Q: What does DD-PBE0 on HSE06 geometries give for a Sc–Na defect pair (ScTi–NaSr) in antiferrodistortive SrTiO3 (charge -1, spin 1/2, about C1 symmetry, nucleus: Ti with 6 O at 1.86 to 2.07 Å, 2.05 Å from the atom with the most spin) (remark: this charge is never the stable one; some of the distortion may be the host's own)?
A: The isotropic ⁴⁷Ti hyperfine coupling a is 3.23 MHz, the axial ⁴⁷Ti hyperfine coupling b (A∥ = a + 2b) is -0.18 MHz, the quadrupole coupling eQVzz/h of ⁴⁷Ti is -28.9 MHz and the net spin on the atom (in its Voronoi cell) is -0.028 electrons.

Q: What does HSE give for a P–P defect pair (PN–PN) in α-GaN (charge +1, spin 1/2, about Cs symmetry, nucleus: Ga with 3 N at 1.92 to 1.93 Å and 1 P at 2.23 Å, 2.23 Å from the atom with the most spin, mean of 2 alike) (remark: this charge is never the stable one; the isotropic part lacks core polarization)?
A: The principal ⁶⁹Ga hyperfine value (smallest in size) is -25.6 MHz, the principal ⁶⁹Ga hyperfine value (middle in size) is -27.0 MHz and the principal ⁶⁹Ga hyperfine value (largest in size) is -30.1 MHz.

Q: What does r2SCAN on r2SCAN+rVV10 geometries give for reacted MoF6 (split into F5Mo (on O and Sn) and F (on Sn)) on bare r-SnO2(110) (rutile phase) (coverage = 0.78/nm2) (remark: other products may be lower)?
A: The shift of the vacuum level by the adsorbate (relative to the adsorbate-free surface) is 0.11 eV.

Task: estimate the rev-vdW-DF2//r2SCAN+rVV10 result for EtOH adsorbed on zinc-blende ZnS(110), with one H2S for each top Zn, a third of them split into SH and H (intact molecule, surface coverage 0.82 nm^-2) (remark: not checked against measurements).
Answer: adsorption energy (negative if bound) -0.54 eV